formula; symmetry; functional; remark; atomic volume [Å^3/atom]
PbS2; Pnnm, No. 58; r2SCAN meta-GGA; -; 28
ScInAl2N4; I-4; MS1; -; 13
Ni3Si; I4/mmm; GFN1-xTB (tight binding); doubtful: it relaxed to a cell whose proportions differ from the given one's by over 8%; 13
CaRh2Zn2B; P4/mmm, No. 123; GGA-PBEsol; -; 15
Sr2PtZn; R3m; PET-OMAD-S (machine-learned potential); -; 32
Sn3Ge3SeSTe4; Cm; optPBE-vdW; -; 30
Al4N3P; P3m1, No. 156; HSE06 hybrid DFT; -; 12
Hf2TaC3; P-3m1, No. 164; HSE06 hybrid DFT; -; 12